{"formula": "LiUO3Br", "sg": "Imma", "xc": "r²SCAN+D4", "mean atomic volume [A^3/atom]": 19.4}
{"formula": "NaN₄", "sg": "#141", "xc": "r²SCAN+rVV10", "mean atomic volume [A^3/atom]": 14.0}